{"compound": "trigonal La₂Au₆Al", "space_group": "P3̄m1, no. 164", "system": "(112̄0) face, 12.5 Å thick", "method": "HSE06", "calculated VBM–CBM gap [eV]": 0.00}
{"compound": "orthorhombic Ta₈Pt", "space_group": "Fmmm, no. 69", "system": "(001) face, 6.8 Å thick", "method": "v2-sregTM", "work function [eV]": 4.87}
{"compound": "orthorhombic ZrRuIn", "space_group": "Cmcm, no. 63", "system": "(001) face, 11.0 Å thick", "method": "PBEsol", "work function [eV]": 4.00}
{"compound": "Nb2Mn3Pt", "space_group": "R-3m", "system": "Ag substituting for Pt, 1 in 4", "method": "r2SCAN+rVV10", "substitutional energy [eV]": 2.59}
{"compound": "ZrI2Cl", "space_group": "Ama2", "system": "Ta substituting for Zr, 1 in 8", "method": "r2SCAN+D3(BJ)", "unit cell dimension a [Å]": 6.281, "b lattice parameter [Å]": 7.295, "cell parameter along the c axis [Å]": 12.42, "average bond length at the dopant site (8 nearest neighbors) [Å]": 2.802, "ΔV/V (per-atom volumes) [%]": -0.811}
{"compound": "Rh3Co7", "space_group": "P-6m2", "method": "HISS", "remark": "doubtful: the cells may be in different spin or electronic states, so their differences needn't come from the stated change", "N(E) within ~0.4 eV of E_F [states/eV per atom]": 0.281, "spin polarisation in the vicinity of the Fermi level [%]": -9.55, "maximum spin magnetic moment on a single atom [μ_B]": 2.265}
{"compound": "tetragonal BaCa₄Pd₅", "space_group": "P4/mmm, no. 123", "system": "Au_Pd center (13-fold site), site fraction 1/20", "method": "PBEsol", "N(E) within ~0.4 eV of E_F [states/eV per atom]": 0.340}
{"compound": "tetragonal LaCu₂O₄", "space_group": "I4₁/a, no. 88", "system": "neutral V_Cu center, supercell of 28 atoms", "method": "PBEsol", "N(E) within ~0.4 eV of E_F [states/eV per atom]": 0.305, "spin polarisation in the vicinity of the Fermi level [%]": 9.88, "net μ_spin per cell [μ_B]": 0.885, "maximum spin magnetic moment on a single atom [μ_B]": 0.219}
{"compound": "monoclinic Cd₃Hg₃S₅Te", "space_group": "Cm, no. 8", "system": "neutral V_S center (site 1 of 3), 36-atom cell, μ_i = μ_i(pure element)", "method": "PBEsol", "E_f [eV]": 1.69}
{"compound": "tetragonal MoFe₂Pt₃", "space_group": "P4/mmm, no. 123", "method": "PET-OMat-S (machine-learned potential)", "E_form [eV per atom]": -0.25}
{"compound": "tetragonal Nb₂Sn", "space_group": "I4/mmm, no. 139", "method": "PBEsol", "Debye characteristic temperature from elastic data [K]": 384.7}
{"compound": "tetragonal Pt₂NiZn", "space_group": "I4/mmm, no. 139", "system": "(100) face, 9.7 Å thick", "method": "WC", "remark": "doubtful: it includes the strain energy of another functional's geometry", "E_surf [J/m²]": 2.04}
{"compound": "orthorhombic MoCoGe", "space_group": "Pnma, no. 62", "system": "(001) face, 10.4 Å thick", "method": "r2SCAN+rVV10", "N(E) within ~0.2 eV of E_F [states/eV per atom]": 0.851}
{"compound": "Pt₂Al", "system": "film with its surfaces parallel to the (100) planes, ~11 Å thick", "method": "PBEsol", "work function [eV]": 4.74}
{"compound": "VIrCo", "space_group": "P63/mmc", "system": "Pt substituting for Co, 1 in 12", "method": "HSE06", "N(E) within ~0.4 eV of E_F [states/eV per atom]": 0.476}
{"compound": "fluorite-type PtSn₂", "system": "Ni_Pt center, site fraction 1/8", "method": "r²SCAN", "N(E) within ~0.4 eV of E_F [states/eV per atom]": 0.337}